First-principles data

Calculations on Al(CH3CH(CH2)CH3)F2 adsorbed on Al/Co-terminated CoAl(110) with rev-vdW-DF2 yield a r_max(Al–F), adsorbate-internal bonds of 1.83 angstrom.
With rev-vdW-DF2, we obtain for Al(N(CH3)2)F2 adsorbed on Al-terminated Al3Ti(110) a r_max(Al–F), adsorbate-internal bonds of 1.86 angstrom.
Calculations on Al(N(CH3)2)F2 adsorbed on Al-terminated Al3Ta(110) with rev-vdW-DF2 yield a r_max(Al–F), adsorbate-internal bonds of 1.85 angstrom.